InGaZnO₄ (amorphous, quench rate = 270 K/ps), O atom (bonded to 2 In and 1 Zn; to 2 In and 2 Zn without the defect; 2.99 Å from the defect) at an O vacancy holding one H (charge +1; as H on metal; the missing O was bonded to 1 In, 1 Ga and 2 Zn; nearest metals Zn at 1.6 Å, In at 2.2 Å, Zn at 2.6 Å, Ga at 3.1 Å and In at 3.4 Å) / HSE06 on r2SCAN geometries (remark: such values missed their lab check; a learned potential made the glass; includes a lasting rearrangement of the glass) / quadrupole coupling C_Q of ¹⁷O: 4.54 MHz